Calculated properties

[PBEsol] PtS (space group P42/m) (remark: doubtful: the gap is so narrow that the bands may be inverted): directionally averaged hole effective mass (harmonic mean) = 0.620 mₑ
[LDA+U] monoclinic HfMg2N4Zr (space group P2/m): directionally averaged hole effective mass (harmonic mean) = 0.471 mₑ
[r2SCAN] trigonal Na2P2Th (space group P-3m1) (remark: doubtful): directionally averaged hole effective mass (harmonic mean) = 1.165 mₑ
[LDA] trigonal Ca2SnTe3 (space group P-3m1): directionally averaged hole effective mass (harmonic mean) = 0.277 mₑ
[PBEsol] tetragonal BiO4P (space group I4_1/a): directionally averaged hole effective mass (harmonic mean) = 0.994 mₑ
[rev-vdW-DF2] NiSeBr (space group C2/m), on the lattice of PdSeBr (remark: doubtful: the gap is so narrow that the bands may be inverted): directionally averaged hole effective mass (harmonic mean) = 1.096 mₑ
[optB86b-vdW] triclinic C8H12S4 (space group P-1) (remark: doubtful): directionally averaged hole effective mass (harmonic mean) = 2.189 mₑ
[HSE06] rhombohedral Cl6KNaSr2 (space group R3), +2.25% uniaxial strain along [11-20] (remark: doubtful): directionally averaged hole effective mass (harmonic mean) = 1.641 mₑ
[AM05] monoclinic F3Ga2 (space group C2/m) (remark: doubtful): directionally averaged hole effective mass (harmonic mean) = 2.340 mₑ
[PBEsol] rhombohedral Al4AsInP4 (space group R3m): directionally averaged hole effective mass (harmonic mean) = 0.333 mₑ
[r2SCAN] trigonal Ca2O3Pb (space group P-3m1): directionally averaged hole effective mass (harmonic mean) = 0.728 mₑ, Hill shear modulus = 64.17 GPa, Young's modulus (Voigt–Reuss–Hill average) = 161.0 GPa, C11 = 190.1 GPa, C12 = 62.22 GPa
[mTASK] anorpiment (As2S3), at 2 GPa: directionally averaged hole effective mass (harmonic mean) = 1.107 mₑ, median photon energy of the optical transitions = 6.386 eV
[r²SCAN+D3(BJ)] triclinic BiF4 (space group P1): directionally averaged hole effective mass (harmonic mean) = 1.211 mₑ
[rSCAN] tetragonal F5K2Mn (space group P4/mmm) (remark: not the ground state; doubtful: the gap is so narrow that the bands may be inverted): directionally averaged hole effective mass (harmonic mean) = 1.557 mₑ
[TASK] 8H-CSi, -0.8% biaxial strain in the (11-20) plane: directionally averaged hole effective mass (harmonic mean) = 0.548 mₑ; vs lab value: unstrained CSi (alpha, wurtzite, P63mc): hole mass 1 m_e (300 K)
[HSE06] monoclinic Br2GeH2 (space group C2/m) (remark: doubtful): directionally averaged hole effective mass (harmonic mean) = 1.577 mₑ